DFT results

- reaction N2H4* → 2 NH2* on Ru(0001) precovered with 1.3 dmbd per nm², 1.59 nm² cell, dmbd: 2,3-dimethylbutadiene: RPBE//rev-vdW-DF2 (remark: not checked against measurements) reaction energy (each species adsorbed separately) -1.60 eV
- reaction Zr(CH3O)(MeCp)2* → Zr(CH3O)(MeCp)* + (MeCp)* on Al-terminated D023-ZrAl3(110): optB88-vdW//rev-vdW-DF2 (remark: this method puts whole depositions too far uphill) reaction energy (each species adsorbed separately) -0.16 eV
- dissociation step H2(a) → 2 H(a) over Rh(111) with an adlayer of 7.9 NH per nm², 1.01 nm² surface supercell: RPBE//rev-vdW-DF2 (remark: not checked against measurements) reaction energy (each species adsorbed separately) 0.34 eV
- elementary step *AlH2(N(CH3)3) → *AlH2 + *N(CH3)3 on the Al termination of NiAl(100): rev-vdW-DF2 (remark: this method puts whole depositions too far uphill) reaction energy (each species adsorbed separately) 0.03 eV
- Ir(acac)3* → Ir(acac)2* + acac* on Ir(100), acac: acetylacetonate: optB88-vdW//rev-vdW-DF2 (remark: this method puts whole depositions too far uphill) reaction energy (each species adsorbed separately) -2.05 eV
- SnO2 in non-crystalline form, reaction Sn-O + HBr → Sn-Br + H-O of one molecule with one Sn-O bond, site selected for a low-lying product state, Sn–O distance 1.98 Å, first shell of 6 O for the attacked Sn and 2 Sn for the leaving O, Sn–O–Sn = 125°: r²SCAN+rVV10 (remark: this method missed its lab check on reaction energies; a learned potential made the glass; other bonds change too; the search is unsure in glasses with a metal; the molecule falls apart with no barrier; includes a lasting rearrangement of the glass) reaction energy (from the free gas and the empty glass, negative if favourable) -0.07 eV
- CH3NCH(a) → CH3N(a) + CH(a) at the Al-terminated Ni2Al3(10-11) surface: rev-vdW-DF2 (remark: not checked against measurements) reaction energy (each species adsorbed separately) -1.11 eV
- 2×1-reconstructed Ge(001), otherwise H-terminated, reaction SiH2CH3* + H* → SiH2* + CH4(g) (elimination from an adsorbed fragment; the group's CH3 leaves with the other site's H) at neighbouring atoms of two dimers in one row (Ge-SiH2CH3 and Ge-H), surface cell area 2.56 nm²: rev-vdW-DF2//r²SCAN+rVV10 (remark: not checked against measurements; a state with two lone dangling bonds may have a lower, spin-polarized form; other bonds change too; the path's product lies well above the lowest) reaction energy (to the adsorbed products, before desorption) 0.92 eV
- Si3H8* → SiH3SiH2* + SiH3* step on Si-terminated tetragonal-phase WSi2(112) at a pre-coverage of 14.5 Si nm⁻², 1.24 nm² surface supercell: optB88-vdW//rev-vdW-DF2 (remark: not checked against measurements; the surface itself rearranges; the layer rearranges into a lower form than its reference; an adsorbed state may be short-lived; the search may have missed a lower arrangement of the layer) reaction energy (each species adsorbed separately) -1.66 eV
- dissociation of adsorbed SiH3CH3 into adsorbed CH3 and SiH3 on the Ni/Si-terminated NiSi(111) surface bearing 1.3 N,N'-diisopropylacetamidinate (iPr-amd) per nm², 1.54 nm² cell, iPr-amd: N,N'-diisopropylacetamidinate: RPBE//rev-vdW-DF2 (remark: not checked against measurements; an adsorbed state may be short-lived) reaction energy (each species adsorbed separately) -0.65 eV
- the reaction cyclo[C(O)CCHCH2CHCCH2CH2]* → CCHCH2CHCCH2CH2CO* on Pt(111): optB88-vdW//rev-vdW-DF2 (remark: not checked against measurements) reaction energy (each species adsorbed separately) -0.66 eV
- *BH3 → *BH2 + *H on (CH3)3CN*-precovered Mo(321), 3.0 (CH3)3CN* nm⁻², 1.67 nm² surface supercell: r²SCAN+rVV10//rev-vdW-DF2 (remark: not checked against measurements; the layer rearranges into a lower form than its reference; the layer has a lower arrangement that the search missed; the search may have missed a lower arrangement of the layer) reaction energy (each species adsorbed separately) -0.77 eV